Computed values

Within rev-vdW-DF2, the band of the rock of CH3 bonded to C (mixed with the C-C stretch of CH3 bonded to C; rock of CH3 bonded to N; the 2nd highest in wavenumber of 4 such; 4 modes per cell) at the reacting site after the step Si-H* + Hf(NEtMe)4 → Si-Hf(NEtMe)3* + HNEtMe on Si(100)-(2×1), with one H on each dimer atom (1.2 nm² cell) (remark: the product may have lower forms) is found to have an intensity-weighted ⟨ν̃_harm⟩ of 1048 cm-1. Within rev-vdW-DF2, the band of the antisymmetric C-H stretch of CH3 bonded to N (the lower in wavenumber of 2 such; 2 modes per cell) at the reacting site after the step O-H* + SiMe2(NMe2)2 → O-SiMe(NMe2)2* + CH4 on (101) surface of α-cristobalite SiO2 with 4.9 Q³ silanols/nm² (A_cell = 1.6 nm²) (remark: such values missed their lab check in r2SCAN+rVV10; the product may have lower forms) is found to have an intensity-weighted ⟨ν̃_harm⟩ of 2909 cm-1. Ti on Hf's site next to interstitial N in monoclinic HfO2 (space group P21/c) (charge -1, at a 3-fold site of O, C1 symmetry, local vibrational mode: the only one, mainly a stretch of O-N) was studied in RPBE at r2SCAN's lattice (remark: its lab check passed, but had no case like this; the structure may be metastable in r2SCAN), where its harmonic vibrational frequency equals 912 cm-1.